formula, space group, system, method, remark, result
Ga2AlB2Sb5, R3m, -, PET-OMat-S (machine-learned potential), -, polycrystalline shear modulus in the Voigt-Reuss-Hill approximation 33.57 GPa; Young's modulus (Voigt–Reuss–Hill average) 84.36 GPa; single-crystal elastic constant C11 101.4 GPa; single-crystal elastic constant C12 32.12 GPa; single-crystal elastic constant C13 31.84 GPa; single-crystal elastic constant C33 127.6 GPa
L1₁-ordered PtCu, -, -, HSE06, without LO-TO splitting, highest phonon wavenumber at q = 0 (without LO–TO splitting) 225 cm^-1
sodium thallium silver telluride NaTlAg2Te2, P-3m1, -, PET-OMAD-S (machine-learned potential), -, atomic volume 26.9 Å^3/atom
Mg2ScPb intermetallic, P4/mmm, -, rVV10, without LO-TO splitting, highest phonon wavenumber at q = 0 (without LO–TO splitting) 243 cm^-1
lithium nickel oxide Li2NiO2, R-3m, -, PBEsol+DMFT, -, largest persistent d-electron local moment in the paramagnet 1.879 μ_B; largest instantaneous d-shell moment m_inst 1.910 μ_B
SnSiO4, P2221, -, HSE12, -, computed minimum direct energy gap 5.338 eV
VWAuPt intermetallic, Pmmm, -, PBEsol, -, formation energy -0.05 eV atom⁻¹
MoMgZn2 intermetallic, P4/mmm, on the lattice of MoAgZn2, PBEsol, -, room-temperature resistivity 19.4 μΩ cm
Hf4RhZn, P4/mmm, "+3% biaxial strain in the (001) plane, other dimensions held", PBEsol, -, min. optical phonon freq. at Γ (imag. as negative) 55.00 cm^-1
FeCo5 intermetallic, P-62m, -, r2SCAN, without LO-TO splitting, highest phonon wavenumber at q = 0 (without LO–TO splitting) 249 cm^-1
Ca2ZnGa intermetallic, Fm-3m, -, vdW-DF3-opt1, -, electronic density of states near the Fermi level (within about 0.2 eV) 0.570 states/eV per atom; average electron speed at the Fermi level 6.584 10⁵ m/s
BiTiO3, R-3c, -, vdW-DF-cx, -, electronic density of states near the Fermi level (within about 0.2 eV) 0.438 states/eV per atom